Simulation summary

| crystal | symmetry | case | theory | E_f [eV] |
|---|---|---|---|---|
| MgAg₆Al | No. 187 | neutral silver vacancy (V_Ag) (site 2 of 2), 24-atom supercell, referenced to the pure elements | PET-OMat-S (machine-learned potential) | 0.77 |
| Sc₆S₅ | No. 12 | neutral scandium vacancy (V_Sc) (site 2 of 2), 33-atom supercell, S-rich conditions | DFT-PBEsol | -1.57 |
| Mg2ZnBN3 | P63/mmc | neutral N vacancy (5-fold site), 42-atom cell, from the pure elements | MACE-MPA-0 (machine-learned potential) | 2.26 |
| In₂TeS₄ | No. 87 | neutral indium vacancy (V_In), 28-atom supercell, referenced to the pure elements | DFT-r2SCAN | 4.00 |